NaGaSbH (#156) was studied in r2SCAN, where its volume equals 22 A^3/atom.
Within r2SCAN, TiFeAs (Pnma) is found to have a volume of 14 A^3/atom.